Computed values

We ran PET-MAD (a learned potential) on the Σ3(111) grain boundary of molybdenum with solute O in interstice 2 and found that its segregation energy normalised per defect is -2.37 eV and its grain boundary excess volume is 0.387 Å.
We ran PET-MAD (a learned potential) on a (10-13) grain boundary in Ru with C in hole 1 and C in hole 2 and S for its roomy atom, in a 2-fold cell and found that its segregation energy normalised per defect is -0.392 eV and its grain boundary excess volume is 0.632 Å.
When a Σ13(320) CSL boundary in Mo decorated interstitially with S in void 1 and C in void 2 is calculated with r²SCAN, the segregation energy normalised per defect is -2.43 eV, the grain boundary energy (GBE) is -0.21 J m-2, the grain boundary excess volume is 0.578 Å and the GB resistance-area product (RA) is 1.071 fΩ m².
When a Σ7(123) grain boundary in Ir with Cl for its tight atom is calculated with r²SCAN (VASP, on a learned potential's structure, coarse mesh), the segregation energy normalised per defect is -1.90 eV.
When a Σ5(310) grain boundary in Cu with its roomy atom taken out is calculated with PET-MAD (a learned potential), the segregation energy normalised per defect is 0.17 eV and the grain boundary excess volume is 0.923 Å.
When a Σ3(110) twist grain boundary in Cu with S substituted at both the loose site and the tight site is calculated with PET-MAD (a learned potential), the segregation energy normalised per defect is -0.467 eV and the grain boundary excess volume is 1.28 Å.
We ran PET-MAD (a learned potential) on the Σ17(334) GB of Mo with its spacious and compact Mo sites both vacant and found that its segregation energy normalised per defect is -1.42 eV and its grain boundary excess volume is 0.446 Å.
We ran PET-MAD (a learned potential) on a Σ27(115) grain boundary in Co with its tight atom taken out and found that its segregation energy normalised per defect is -1.87 eV, its grain boundary energy (GBE) is 1.21 J m-2 and its grain boundary excess volume is 0.193 Å.